First-principles data

## calcium pyroarsenate (C2/m), at the lattice parameters of Ca₂Ta₂O₇
DFT (r2SCAN) results
remark: without LO-TO splitting
highest phonon wavenumber at q = 0 (without LO–TO splitting): 928 cm-1

## cadmoselite (cadmium selenide), -1.5% equibiaxial strain in (0001)
DFT (PBEsol) results
remark: without LO-TO splitting
highest phonon wavenumber at q = 0 (without LO–TO splitting): 189 cm-1

## Be2CdZn2S5 (R3m), +3% biaxial strain in the (11-20) plane, other dimensions held
hybrid DFT (HSE06) results
remark: without LO-TO splitting
highest phonon wavenumber at q = 0 (without LO–TO splitting): 601 cm-1

## NiCu₂ (I4/mmm), ε = -2.4% along [110], all other strain components zero
DFT (PBEsol) results
remark: without LO-TO splitting
highest phonon wavenumber at q = 0 (without LO–TO splitting): 273 cm-1